Computed values

* InSiTe3 in P-31m, #162, Zn dopant on an In site, 1 out of 6: r2SCAN+D3(BJ) lattice parameter along the a axis 7.032 Å, lattice parameter c 7.193 Å, average distance from the dopant site to its 6 nearest neighbors 2.917 Å, relative change in mean atomic volume -1.791 %
* BaSrPt in P3m1: r2SCAN-L DOS within ~0.2 eV of EF 0.430 states/eV per atom
* ordered Hf0.5Ti2.5N2 in P-1, #2, neutral vacant Ti site (site 3 of 3), simulation box of 30 atoms: r²SCAN DOS within ~0.4 eV of EF 0.526 states/eV per atom
* HfTeSe4, Cl substituting for Se (next to 2 Hf and 1 Te) in a sheet, 1 in 24: AM05 (remark: doubtful) work function 4.52 eV
* Ti13Mo13Si2C24 in R3, #146, closely spaced dopants: r²SCAN lattice parameter along the a axis 11.00 Å, lattice parameter c 15.89 Å, shortest Si–Si distance 2.327 Å
* LaZn3Al in I4mm: vdW-DF-cx DOS within ~0.2 eV of EF 0.443 states/eV per atom
* TlInSe in C2/m, (100) surface, 16.2 Å film: r²SCAN mean nearest-neighbour (NN) spacing 2.949 Å, film thickness t from the outermost nuclear positions 14.35 Å, closest atom–atom distance 2.836 Å
* MoCu5 in P4/mmm, (110) surface, 7.2 Å film: HSE12s work function 4.18 eV